At the PET-OMAD-S (machine-learned potential) level, a two-dimensional (2D) nanosheet of Zr₂Sn₂S₄TeSe₃ shows an energy of mixing from ZrSnS2Se2 and ZrSnS2Te2 as such sheets of 4.496 meV/atom.